When Sn6SiS6O2 (Imm2) is calculated with DFT (LDA) (remark: doubtful: it includes the strain energy of another functional's geometry), the energy of mixing ΔE_mix (reference states: Sn6SiO8 and Sn6SiS8, both in space group F-43m) is -20.48 meV atom⁻¹.